Computed values

According to MACE-MPA-0 (machine-learned potential), GeHf₃O₁₆Si₂Sn₂ in Pmm2 has a bulk modulus B of 205 GPa.

At the PET-OMAD-S (machine-learned potential) level, Cd₂Mg₂SeTe₃ in Cm shows a bulk modulus B of 39 GPa.

At the EAM (force field) level, Ag₂CoCu in Ama2 shows a bulk modulus B of 125 GPa.

According to SevenNet-l3i5 (machine-learned potential), AsS₃SbY₄ in P-6m2 has a bulk modulus B of 60 GPa.

According to DFT-PBE, TaV2B6 in R-3m has a bulk modulus B of 287 GPa.

At the SevenNet-0 (machine-learned potential) level, Ge₂NbSi₂Ti in C2 shows a bulk modulus B of 139 GPa.

At the SevenNet-l3i5 (machine-learned potential) level, CdMgO₃Zn in P-3m1 shows a bulk modulus B of 151 GPa.

At the PET-OMAD-S (machine-learned potential) level, Cd₂HgMg₂SSe₄ in Pm shows a bulk modulus B of 50 GPa.